First-principles data

NbNi3 (space group Pmmn) / DFT-LDA / density of states N(E) averaged over approximately EF ± 0.2 eV 0.651 states/eV per atom
Ag1 Ti7 (space group Fm-3m) / DFT (PBEsol) (remark: doubtful: the average over energy may be far from the value at the Fermi level itself, and can even change the other way) / density of states N(E) averaged over approximately EF ± 0.2 eV 1.857 states/eV per atom
Ag1 Rh7 (space group Fm-3m) / optB86b-vdW / density of states N(E) averaged over approximately EF ± 0.2 eV 1.604 states/eV per atom
Hf2 Si4 Ti1 Zr1 (space group Pm), uniaxial strain ε = -1.5% along [100] / r2SCAN meta-GGA / density of states N(E) averaged over approximately EF ± 0.2 eV 0.232 states/eV per atom / strain energy per atom 3.419 meV/atom / uniaxial stress σ (positive in tension) -4.407 GPa
Al1 As1 Ga2 N2 (space group P3m1), keeping the Ga2AlN2P lattice / DFT (PBEsol) / density of states N(E) averaged over approximately EF ± 0.2 eV 0.166 states/eV per atom
Ge1 Se1 (space group P63/mmc), under biaxial strain of -2.4% in the (10-10) plane / optB88-vdW / density of states N(E) averaged over approximately EF ± 0.2 eV 0.172 states/eV per atom / average Fermi velocity 4.051 10⁵ m/s
Pd5 Pt1 (space group P-62m) / HSE12s / density of states N(E) averaged over approximately EF ± 0.2 eV 1.406 states/eV per atom
Al4 Mg1 Sr1 (space group F-43m) / DFT-LDA / density of states N(E) averaged over approximately EF ± 0.2 eV 0.474 states/eV per atom